{"formula": "Cd₄Al₆O₁₂S", "sg": "I-43m", "case": "uniaxially strained by -2% along [111]", "xc": "HSE06@PBE", "calculated band gap [eV]": 4.24}
{"formula": "ordered Ga₀.₂₅Al₀.₇₅As", "sg": "Amm2", "case": "(100)-plane biaxial strain: +2.4%", "xc": "GLLB-SC", "calculated band gap [eV]": 1.54, "experiment": "unstrained Ga0.25Al0.75As (alloy, F-43m): band gap 2.0 eV (300 K, indirect, Schottky barrier photoresponse)"}
{"formula": "NbRh", "sg": "Pmma", "xc": "SCAN", "calculated band gap [eV]": 0.00, "experiment": "band gap 0 eV (B19, a metal, no gap)"}
{"formula": "PtNiGeSi", "sg": "Pmn2₁", "case": "uniaxially strained by +3% along [010]", "xc": "rVV10", "calculated band gap [eV]": 0.00}
{"formula": "CaSrZr₂O₆", "sg": "Amm2", "xc": "SCAN", "calculated band gap [eV]": 4.16}
{"formula": "Ir2PdNiSi4", "sg": "Pm", "case": "+3% shear strain between [100] and [010]", "xc": "rev-vdW-DF2", "calculated band gap [eV]": 0.00}
{"formula": "K₂S₃", "sg": "Pnma", "xc": "HSE06@PBE", "calculated band gap [eV]": 2.32}
{"formula": "InGaAl₂N₄", "sg": "P3m1", "xc": "HSE", "calculated band gap [eV]": 2.31}
{"formula": "PtPdGeSi", "sg": "Pmc2₁", "xc": "WC", "calculated band gap [eV]": 0.00}
{"formula": "NaLiC2", "sg": "C2/c", "case": "-1.5% biaxial strain in the (001) plane", "xc": "PBE0@PBE", "calculated band gap [eV]": 5.43}
{"formula": "InAlB₂N₄", "sg": "Pm", "case": "(010)-plane biaxial strain: +2%", "xc": "r²SCAN", "calculated band gap [eV]": 0.83}
{"formula": "Pb₂ZrSnO₆", "sg": "P4mm", "xc": "GGA-PBE", "calculated band gap [eV]": 2.37}
{"formula": "BeCdNCl", "sg": "P3m1", "case": "P = 20 GPa", "xc": "HSE06@PBE", "calculated band gap [eV]": 1.68}
{"formula": "paraelectric PbBi₂Nb₂O₉", "xc": "optB88-vdW", "calculated band gap [eV]": 1.29, "experiment": "PbBi2Nb2O9 (Cmc21): band gap 2.88 eV"}
{"formula": "Ge6SeTe5", "sg": "Cm", "case": "+2% biaxial strain in the (001) plane, other dimensions held", "xc": "LDA", "calculated band gap [eV]": 0.42}
{"formula": "W₂Mo₂Se₃Te₅", "sg": "P3m1", "xc": "HSE06@PBE", "remark": "doubtful: the step to a band edge, which was taken from another method's bands, may not hold here", "calculated band gap [eV]": 0.81}
{"formula": "ordered Ge₀.₅Si₀.₅O₂", "sg": "I4₁md", "xc": "GGA-PBEsol", "calculated band gap [eV]": 3.01}
{"formula": "Cd₆S₅Se", "sg": "P-4m2", "xc": "GGA-PBEsol", "calculated band gap [eV]": 0.86}
{"formula": "Mg₂Cd₄Se₃Te₃", "sg": "P3m1", "case": "P = 6 GPa", "xc": "HSE", "calculated band gap [eV]": 1.63}
{"formula": "MoS2", "case": "sheet, on the lattice of MoSe2", "xc": "WC", "calculated band gap [eV]": 0.76}
{"formula": "NiAgIn", "sg": "P6₃/mmc", "xc": "r²SCAN", "calculated band gap [eV]": 0.00}
{"formula": "CdMgSn₂O₆", "sg": "R3", "case": "(11-20)-plane biaxial strain: +2.4%", "xc": "PBE+D3", "calculated band gap [eV]": 1.54}
{"formula": "CsCl-type LiHg", "sg": "Pm-3m", "case": "-0.75% uniaxial strain along [110]", "xc": "rVV10", "calculated band gap [eV]": 0.00}
{"formula": "Ga₄Al₃P₇", "sg": "R3m", "case": "(0001)-plane biaxial strain: +2%", "xc": "PBE+D3", "calculated band gap [eV]": 1.33}